Computed values

Q: What does ωB97M-V//ωB97X-D3(BJ) give for gaseous PtBrF5 (remark: the singlet is spin-contaminated, so the true gap may be twice this; strong spin-orbit coupling is left out)?
A: The relative energy of the singlet (triplet taken as zero) is 1.6 kJ/mol.